[HSE06] Zr2Ni4InGa (11-20) in P-3m1, 10.4-Å-thick slab (remark: doubtful: it includes the strain energy of another functional's geometry): surface energy σ = 1.86 J/m²
[MEAM (force field)] MnFe2Ni (100) in I4/mmm, 6.9-Å-thick slab: surface energy σ = 2.07 J/m²
[HSE06] Zr3Ti2N5 in Immm, (010) surface, 4.4 Å film (remark: doubtful: it includes the strain energy of another functional's geometry): surface energy σ = 1.49 J/m²
[PBEsol] Pd8Al2Sb in C2/m, (100) surface, 19.8 Å film: surface energy σ = 1.79 J/m²